| Crystal | Symmetry | Case | Functional | Remark | Enthalpy of formation [eV per atom] | expt. |
|---|---|---|---|---|---|---|
| trigonal MgHg2PAs | P3m1, #156 | - | TPSS | - | -0.01 | - |
| tetragonal CaAl2ZrSe6 | I-42m, #121 | - | LDA | doubtful: it includes the strain energy of another functional's geometry | -0.89 | - |
| monoclinic RuCo2 | C2/m, #12 | - | MACE-MPA-0 (machine-learned potential) | - | 0.17 | - |
| monoclinic SnTiI8 | P2, #3 | - | PBE+D3(BJ) | - | -0.86 | - |
| trigonal ScInGa2Se6 | P-3m1, #164 | - | revTPSS | doubtful: it includes the strain energy of another functional's geometry | -0.74 | - |
| monoclinic SnGe2C3 | Cm, #8 | - | PET-MAD-S 1.6 (machine-learned potential) | - | 0.53 | - |
| MgCuO2 | P-6m2 | - | GGA-PBE | - | -1.60 | - |
| shandite (Ni3Pb2S2) | - | - | PET-OMat-S (machine-learned potential) | - | -0.33 | - |
| Pb2SnHgTe4 | Imm2 | - | GGA-PBEsol | - | -0.25 | - |
| orthorhombic BaZrTi2O7 | Imma, #74 | - | r²SCAN | - | -3.31 | - |
| cubic Ag2NiSn | Fm-3m, #225 | - | r²SCAN | doubtful: it includes the strain energy of another functional's geometry | 0.24 | - |
| cubic CaMn3Ge4O12 | Im-3, #204 | - | PBE+U | - | -2.16 | - |
| hexagonal SiSn | P6_3mc, #186 | P63mc starting geometry (form 1) | r²SCAN | doubtful: it includes the strain energy of another functional's geometry | 0.16 | - |
| monoclinic CrCoSi6As6 | P2_1, #4 | - | GGA-PBE | - | -0.07 | - |
| monoclinic In2HfSiO7 | Cm, #8 | - | GGA-PBEsol | - | -2.46 | - |
| tetragonal SrPt2BiP | I4mm, #107 | - | GGA-PBEsol | - | -0.61 | - |
| Mo6Cr7 | R-3m | - | GGA-PBE | - | 0.10 | - |
| cubic Lu2Ni21B6 | Fm-3m, #225 | - | GGA-PBE | - | -0.37 | - |
| trigonal GaIn2BN4 | P3m1, #156 | - | PET-OMAD-S (machine-learned potential) | - | -0.04 | - |
| Ta2O5 | Pmmn | - | LAK | doubtful: it includes the strain energy of another functional's geometry | -3.21 | Ta2O5 (phase not stated): formation enthalpy = -488.8 kcal/mol, or -3.028 eV/atom (298 K, combustion calorimetry) |
| Al2YN3 | Immm | - | SevenNet-0 (machine-learned potential) | - | -1.18 | - |
| trigonal CsAu3Se2 | P-3m1, #164 | - | MACE-MPA-0 (machine-learned potential) | - | -0.49 | - |
| trigonal HfSi3C2Ge2 | P3m1, #156 | - | GGA-PBE | - | 0.10 | - |
| orthorhombic TaNb3As2P2 | Pmm2, #25 | - | rSCAN | doubtful: it includes the strain energy of another functional's geometry | -0.92 | - |
| SnBiSbTe4 | - | two-dimensional (2D) nanosheet | PET-MAD-S 1.6 (machine-learned potential) | - | -0.22 | - |
| monoclinic CuCrP2O7 | C2, #5 | - | PBE+U | - | -2.31 | - |
| tetragonal Pb5STe4 | I4/mmm, #139 | - | GGA-PBEsol | doubtful: it includes the strain energy of another functional's geometry | -0.36 | - |
| orthorhombic NaBTe2 | Amm2, #38 | - | GGA-PBEsol | doubtful: it includes the strain energy of another functional's geometry | 0.03 | - |
| cubic Ga4C | Pm-3m, #221 | - | r²SCAN | - | 0.74 | - |
| tetragonal ZrGeO4 (zirconium orthogermanate) | I-4m2, #119 | - | SevenNet-0 (machine-learned potential) | - | -2.39 | - |
| tetragonal MgCuPCl | I-4m2, #119 | - | GGA-PBE | - | -0.48 | - |
| rhombohedral Cd5SeTe4 | R3m, #160 | - | GGA-PBE | doubtful: it includes the strain energy of another functional's geometry | -0.47 | - |